First-principles data

Q: What does DFT-r2SCAN give for Ni9Ga2Sn (P4/mmm, no. 123)?
A: The 3d-projected local density of states at the Fermi level per eV per nickel atom is 0.66, the 4s-projected local density of states at the Fermi level per eV per gallium atom is 0.094, the 4p-projected local density of states at the Fermi level per eV per gallium atom is 0.14, the 5s-projected local density of states at the Fermi level per eV per tin atom is 0.10 and the 5p-projected local density of states at the Fermi level per eV per tin atom is 0.16.

Q: What does DFT-r2SCAN give for ScTi5In2 (Amm2)?
A: The ⟨μ_spin(Sc)⟩ including induced moments is 0.49 μ_B.

Task: estimate the DFT-r2SCAN result for La13Sc3 (Amm2, no. 38).
Answer: average Bader charge of La 0.01 e and average Bader charge of Sc -0.01 e

Task: estimate the r2SCAN+rVV10 result for chromium sulfide chloride (CrSCl) (R3m, no. 160).
Answer: formation energy -1.3 eV per atom

Q: What does DFT-r2SCAN give for Sc2WRh5B2 (P4/mbm, no. 127)?
A: The ħω_p (intraband, unscreened) is 3.99 eV, the minimum unscreened plasma energy over polarizations is 2.21 eV, the lowest plasmon excitation energy is 15.04 eV, the opaque-surface solar absorptance α_sol is 47 %, the visible transmittance T_vis at a film thickness of 10 nm is 26 % and the hyperbolic bandwidth is 0.00 eV.

Q: What does DFT-r2SCAN give for Ti2MnPtSb2 (R3m)?
A: The volume-normalised absorption cross-section of a small spherical particle in water over 400–700 nm is 8.8 μm²/μm³ and the volume-normalised absorption cross-section of a small spherical particle in water over 700–1350 nm is 2.9 μm²/μm³.

Task: estimate the DFT-r2SCAN result for Ni2PdTe4 (Fd-3m).
Answer: bulk modulus B_0 81 GPa

Q: What does DFT-r2SCAN give for Gd2CF2 (P-3m1, no. 164)?
A: The ⟨μ_spin(Gd)⟩ including induced moments is 7 μ_B.